When nitrogen substituting for oxygen in amorphous indium gallium zinc oxide (In:Ga:Zn = 1:4:1) (site: O, original coordination: 2 Ga (1.81, 1.91 Å) + 1 In (2.12 Å), Fermi level: CBM, reference states: ½N2 and ½O2) is calculated with r²SCAN (remark: a learned potential made the glass; not checked against measurements, and a related check on crystals missed; one site in one model), the defect formation energy E^f[X^q] for q = +1 is 5.44 eV and the defect formation energy E^f[X^q] for q = -1 is 3.73 eV.